First-principles data

La2ScZn [P4mm]
functional: N12-SX
calculated electronic band gap: 0.00 eV

Al₅Ga₃As₈ [No. 8], neutral As on the Ga site (site 2 of 2), 64-atom supercell, elemental reference states
functional: optPBE-vdW
remark: doubtful: it includes the strain energy of another functional's geometry
formation energy E_f: 2.08 eV

CaSc2In9 [P4/mmm]
functional: MGGAC
DOS near EF (about ±0.4 eV): 0.433 states/eV per atom

AlZn₈Mg₃ [No. 8], neutral Al on the Mg site (next to 1 Al, 3 Mg and 12 Zn), 36-atom host supercell
functional: LDA
DOS near EF (about ±0.4 eV): 0.296 states/eV per atom